Simulation summary

Crystal  Symmetry  Case  Functional  Work function φ [eV]
Ni<sub>4</sub>ZnAl<sub>3</sub>  P4/mmm  (1 1 0)-oriented surface, 10.1-Å-thick slab  HSE12  4.82